Computed values

compound  case  functional  remark  result
Ru(0001), with a quarter layer of O in hcp hollows (2×2)  S atom (bonded to H and C, and to Ru of the surface; donating an H bond to O) of intact adsorbed BuSH, coverage 0.99 per nm²  PBEsol ΔSCF on r2SCAN+rVV10 geometries  its lab check passed, but had no case like this  core-level S 2p3/2 binding energy (from the Fermi level, calibrated to one measured line) 163.31 eV
SiO2 (amorphous, dried, strained and exposed Si, free OH: 1.4/nm²)  S atom (bonded to H and C, and to Si of the surface) of intact adsorbed HexSH, θ = 0.69 nm⁻²  HSE06 ΔSCF on r2SCAN+rVV10 geometries  its lab check passed, but had no case like this; one small patch, and a learned potential made the glass; the surface is metastable, as it has a lower form  core-level S 2p3/2 binding energy (from the vacuum level of the adsorbate-free surface, calibrated to one measured line) 170.83 eV
p(2×2) asymmetric-dimer reconstruction of clean Si(100)  S atom (bonded to 2 Si of the surface) of adsorbed atomic S, θ = 0.85 nm⁻²  PBEsol ΔSCF on r2SCAN+rVV10 geometries  its lab check passed, but had no case like this  core-level S 2p3/2 binding energy (from the vacuum level of the adsorbate-free surface, calibrated to one measured line) 166.62 eV
bare α-Al2O3 (0001) substrate  S atom (bonded to 2 C) of intact adsorbed thiophene, θ = 0.73 nm⁻²  r2SCAN ΔSCF on r2SCAN+rVV10 geometries  its lab check passed, but had no case like this  core-level S 2p3/2 binding energy (from the vacuum level of the adsorbate-free surface, calibrated to one measured line) 169.96 eV